First-principles data

Mg$_{3}$PN (space group Pm$\bar{3}$m, cubic), (100) face / r²SCAN (remark: may be polar) / surface energy σ 1.5 J m-2
LaAg$_{2}$GaS$_{4}$ (space group I$\bar{4}$2m, tetragonal) / HSE06+D3 / volume per atom 21 Å3/atom